{"formula": "As1 Ca4 Nb1 S8", "sg": "#12", "xc": "DFT-PBE", "density [g/cm³]": 2.940, "mean distance to the nearest neighbour [Å]": 2.555, "lattice constant a [Å]": 15.14, "lattice constant b [Å]": 4.824, "lattice constant c [Å]": 9.510, "β of the conventional cell [°]": 108.0}
{"formula": "Si3 Sn2", "sg": "#160", "xc": "DFT-PBE", "density [g/cm³]": 4.055, "mean distance to the nearest neighbour [Å]": 2.541, "lattice constant a [Å]": 4.206, "lattice constant c [Å]": 51.58, "mean distance from the Sn site to its 4 nearest neighbours [Å]": 2.602}
{"formula": "Bi1 Na1 O8 V4", "sg": "#160", "xc": "DFT-PBE", "remark": "doubtful", "density [g/cm³]": 5.886, "mean distance to the nearest neighbour [Å]": 1.982, "lattice constant a [Å]": 5.759, "lattice constant c [Å]": 16.61, "mean distance from the V site to its first shell of neighbours [Å]": 2.004}
{"formula": "Ca1 Hf2 O6 Sr1", "sg": "#44", "xc": "DFT-r2SCAN", "density [g/cm³]": 7.310, "lattice constant c [Å]": 5.721}
{"formula": "Ca2TiSiO6", "sg": "Fm-3m", "case": "+4.5% biaxial strain in the (001) plane", "xc": "DFT-r2SCAN", "density [g/cm³]": 3.870, "mean distance to the nearest neighbour [Å]": 1.977, "shortest distance from O to its first shell of neighbours [Å]": 1.721, "longest distance from O to its first shell of neighbours [Å]": 2.015, "strain normal to the (001) plane [%]": -2.724}
{"formula": "Hf3TiO8", "sg": "Amm2", "xc": "DFT-PBEsol", "density [g/cm³]": 9.336, "mean distance to the nearest neighbour [Å]": 1.998, "lattice constant a [Å]": 3.512, "lattice constant b [Å]": 7.018, "lattice constant c [Å]": 10.27, "mean distance from the Ti site to its 4 nearest neighbours [Å]": 1.958}
{"formula": "Nb1 O6 Sr2 Zr1", "sg": "#25", "xc": "DFT-PBEsol", "density [g/cm³]": 5.587, "mean distance to the nearest neighbour [Å]": 2.191, "lattice constant a [Å]": 4.072, "lattice constant b [Å]": 8.162, "lattice constant c [Å]": 4.072, "mean distance from the Nb site to its 5 nearest neighbours [Å]": 2.021}
{"formula": "Co1 Fe1 Mn1", "sg": "#107", "xc": "DFT-PBE", "density [g/cm³]": 8.744, "mean distance to the nearest neighbour [Å]": 2.444, "lattice constant a [Å]": 2.466, "lattice constant c [Å]": 10.60, "mean distance from the Co site to its 12 nearest neighbours [Å]": 2.464}
{"formula": "Mg3SiO5", "sg": "R3m", "xc": "DFT-PBE", "density [g/cm³]": 2.986, "mean distance to the nearest neighbour [Å]": 1.833, "lattice constant a [Å]": 6.573, "lattice constant c [Å]": 24.21, "mean distance from the Mg site to its 6 nearest neighbours [Å]": 2.198}
{"formula": "Cr2 Ge6 Ti1", "sg": "#21", "xc": "DFT-PBE", "density [g/cm³]": 7.282, "mean distance to the nearest neighbour [Å]": 2.592, "lattice constant a [Å]": 4.829, "lattice constant b [Å]": 8.318, "lattice constant c [Å]": 6.672, "mean distance from the Ge site to its first shell of neighbours [Å]": 2.834}
{"formula": "Cd1 S4 Sn3", "sg": "#12", "xc": "rev-vdW-DF2", "density [g/cm³]": 5.175, "mean distance to the nearest neighbour [Å]": 2.608, "lattice constant a [Å]": 5.709, "lattice constant b [Å]": 5.653, "lattice constant c [Å]": 23.89, "β of the conventional cell [°]": 96.59}
{"formula": "La5 Sb3", "sg": "#193", "measured": "a = 9.42, c = 6.62 Å (D8_8)", "xc": "DFT-PBE", "density [g/cm³]": 6.663, "mean distance to the nearest neighbour [Å]": 3.261, "lattice constant a [Å]": 9.563, "lattice constant c [Å]": 6.669, "mean distance from the Sb site to its 11 nearest neighbours [Å]": 3.517}
{"formula": "Be1 S2 Se1 Zn2", "sg": "#156", "xc": "DFT-PBEsol", "density [g/cm³]": 4.216, "mean distance to the nearest neighbour [Å]": 2.259, "lattice constant a [Å]": 3.735, "lattice constant c [Å]": 9.223, "mean distance from the Be site to its 4 nearest neighbours [Å]": 2.229}
{"formula": "Ga1 O3 Y1", "sg": "#155", "xc": "DFT-PBE", "density [g/cm³]": 5.532, "mean distance to the nearest neighbour [Å]": 2.088, "lattice constant a [Å]": 5.450, "lattice constant c [Å]": 14.46, "mean distance from the Ga site to its 6 nearest neighbours [Å]": 2.077}
{"formula": "CsCl-type MgRh", "sg": "Pm-3m", "measured": "a = 3.099 Å (CsCl type, 298 K)", "xc": "DFT-r2SCAN", "density [g/cm³]": 7.172, "mean distance to the nearest neighbour [Å]": 2.675, "lattice constant a [Å]": 3.088, "mean distance from the Rh site to its 8 nearest neighbours [Å]": 2.675}
{"formula": "Al7 Rh3 Ti1 W1", "sg": "#149", "xc": "DFT-PBE", "density [g/cm³]": 6.664, "mean distance to the nearest neighbour [Å]": 2.667, "lattice constant a [Å]": 4.929, "lattice constant c [Å]": 8.637, "mean distance from the Ti site to its 12 nearest neighbours [Å]": 2.816}
{"formula": "Cd4 S2 Se1 Te1", "sg": "#1", "xc": "DFT-r2SCAN", "density [g/cm³]": 5.238, "mean distance to the nearest neighbour [Å]": 2.597, "lattice constant a [Å]": 7.476, "lattice constant b [Å]": 7.483, "lattice constant c [Å]": 8.652}
{"formula": "Ba1 Ca2 Sb2", "sg": "#164", "xc": "DFT (LDA)", "density [g/cm³]": 4.188, "mean distance to the nearest neighbour [Å]": 3.179, "lattice constant a [Å]": 5.092, "lattice constant c [Å]": 8.140, "mean distance from the Sb site to its 7 nearest neighbours [Å]": 3.303}
{"formula": "Ga1 S3 Sb1", "sg": "#12", "xc": "PBE+D3(BJ)", "density [g/cm³]": 4.189, "mean distance to the nearest neighbour [Å]": 2.404, "lattice constant a [Å]": 14.44, "lattice constant b [Å]": 3.507, "lattice constant c [Å]": 10.05, "β of the conventional cell [°]": 116.3}
{"formula": "C1 N1 Nb1 W1", "sg": "#25", "xc": "DFT-PBE", "density [g/cm³]": 11.70, "mean distance to the nearest neighbour [Å]": 2.212, "lattice constant a [Å]": 2.861, "lattice constant b [Å]": 2.945, "lattice constant c [Å]": 5.102, "mean distance from the W site to its 6 nearest neighbours [Å]": 2.209}
{"formula": "Nb1 O6 P2", "sg": "#61", "xc": "DFT-PBEsol", "density [g/cm³]": 3.564, "mean distance to the nearest neighbour [Å]": 1.705, "lattice constant a [Å]": 4.959, "lattice constant b [Å]": 5.839, "lattice constant c [Å]": 16.14, "mean distance from the P site to its 7 nearest neighbours [Å]": 2.339}
{"formula": "spinel manganese thiochromite", "measured": "a = 10.06 Å (spinel)", "xc": "DFT-r2SCAN", "remark": "not the ground state", "density [g/cm³]": 3.676, "mean distance to the nearest neighbour [Å]": 2.397, "lattice constant a [Å]": 10.12, "mean distance from the Mn site to its 4 nearest neighbours [Å]": 2.386}
{"formula": "Al3Ti3C4", "sg": "P3m1", "xc": "DFT-PBEsol", "density [g/cm³]": 3.725, "mean distance to the nearest neighbour [Å]": 2.055, "lattice constant a [Å]": 3.094, "lattice constant c [Å]": 14.66, "mean distance from the Al site to its first shell of neighbours [Å]": 2.115}
{"formula": "MoZr2N3", "sg": "P-3m1", "xc": "DFT-PBE", "density [g/cm³]": 7.752, "mean distance to the nearest neighbour [Å]": 2.240, "lattice constant a [Å]": 3.220, "lattice constant c [Å]": 7.642, "mean distance from the Mo site to its 6 nearest neighbours [Å]": 2.217}